Simulation summary

Formula; System; Theory; Remark; Result
(Y, Ta) co-doped monoclinic HfO₂ (P21/c) with 3.12% Y and 3.12% Ta on the cation sites; fully relaxed, single Hf₃₀YTaO₆₄ SQS; r²SCAN+rVV10; not checked against measurements; mean electronic dielectric constant 4.60
cubic AsGa; phosphorus substituting for gallium, charge 0, atom: Ga with 4 As at 2.42 to 2.48 Å, 3.9 Å from the defect; r²SCAN ΔSCF; "such values missed their lab check, which had only other elements; metastable, as the same atoms form a lower defect; one k-point can split like atoms by about 0.3 eV"; "Ga 2p core-level binding energy shift from the defect-free crystal -0.24 eV; Ga 2p initial-state CLS vs. defect-free bulk -0.24 eV; final-state relaxation contribution to the Ga 2p BE shift from the perfect-lattice value 0.00 eV"
elementary step C₂H₂* → CHC* + H* on the Ni-terminated (100) surface of δ-Ni₂Si (axes b < a < c); -; optB88-vdW//rev-vdW-DF2; not checked against measurements; energy change of the surface reaction, each species adsorbed on its own 0.57 eV
aqueous equilibrium [TaO(OH)4(H2O)]⁻ + C4H6O6 ⇌ [Ta(C4H3O6)(OH)3]⁻ + 3 H2O; ligand, in any protonation state: L-tartrate; ωB97M-V/C-PCM//B3LYP-D4 with no outer waters; not checked against measurements, and ωB97M-V/SMD's mean absolute error on binding constants is 8.1 log units; log_10 K (25 °C) 20.7